alpha-quartz-type GaAsO4 [P3121] (-2.4% uniaxial strain along [11-20]) was studied in SevenNet-0 (machine-learned potential), where its elastic strain energy equals 1.148 meV per atom and its uniaxial stress (+ tensile, − compressive) equals -1.064 GPa.
Within rSCAN, HgMgS2 [P3m1, #156] is found to have a calculated bandgap energy of 1.24 eV.
Ga4N3P [P-6m2, #187] was studied in GGA-PBEsol (remark: doubtful), where its DOS within ~0.2 eV of E_F equals 0.024 states/eV per atom.
Within PBEsol+U, an atomically thin sheet of PbTiO3 (lead titanate) (remark: doubtful) is found to have an electron band mass of 1.70 m_0.
Within GGA-PBEsol, Mg2TiGeO6 [R3, #146] (+1% equibiaxial strain in (0001)) is found to have a unit-cell edge length a of 5.067 angstrom, a lattice parameter c of 13.67 angstrom, a ρ of 4.344 g/cc, a ⟨d_NN⟩ of 1.912 angstrom, a shortest Ge–X distance (X in the first shell) of 1.862 angstrom and a longest Ge bond length in the first coordination shell of 1.999 angstrom.
Within r²SCAN, SnSi7 [I-42m, #121] is found to have a C33 of 149.0 GPa, a C44 of 72.83 GPa, a polycrystalline Poisson's ratio ν (Hill average) of 0.219, an empirically predicted hardness H_V of 9.176 GPa, a v_L (polycrystal) of 7.478 km s⁻¹ and a shear sound speed (polycrystalline) of 4.486 km s⁻¹.
Within LDA, rock-salt strontium selenide (+3% equibiaxial strain in (001)) is found to have a direction-averaged hole mass m_h (harmonic mean) of 0.419 m_0, an elastic strain energy of 18.49 meV per atom and an average in-plane stress (σ_xx + σ_yy)/2 (tensile > 0) of 3.221 GPa.
Li3Ag [P63/mmc, #194] was studied in GGA-PBEsol, where its V/N equals 16.3 Å³ per atom.